We ran MACE-MPA-0 (machine-learned potential) on a neutral arsenic antisite on the aluminum site in Ga₂AlAs₂P (space group I4̄m2) (30-atom cell, from the pure elements) and found that its E_form is 1.9 eV.
We ran PET-OMat-S (machine-learned potential) on a neutral hydrogen interstitial in rutile germanium oxide (24-atom cell, Ge-rich) and found that its E_form is 0.9 eV.
When a neutral O vacancy (next to 1 Hf and 1 Zr) in Hf3ZrO8 (space group I-42m) (24-atom cell, from the pure elements) is calculated with LDA (remark: doubtful: it includes the strain energy of another functional's geometry), the E_form is 6.9 eV.
When a neutral Si vacancy in Ge3Si (space group P-6m2) (32-atom cell, Ge-rich) is calculated with PBEsol, the E_form is 2.4 eV.
We ran r2SCAN+D3(BJ) on a neutral P vacancy (site 2 of 2) in Ga4P3As (space group Amm2) (32-atom cell, from the pure elements) (remark: doubtful: it includes the strain energy of another functional's geometry) and found that its E_form is 3.9 eV.
We ran PBE on a neutral niobium antisite on the tantalum site in ordered Ta₀.₅Nb₀.₅Co₃ (space group P4/mmm) (32-atom cell, from the pure elements) and found that its E_form is 0.2 eV.
We ran LDA on a neutral S vacancy (next to 1 Cd and 3 Zn) in CdZnS2 (space group R3m) (28-atom cell, from the pure elements) and found that its E_form is 3.8 eV.
When a neutral H interstitial in NiIn2 (space group Fm-3m) (24-atom cell, Ni-rich) is calculated with optB88-vdW (remark: doubtful: it includes the strain energy of another functional's geometry), the E_form is 0.6 eV.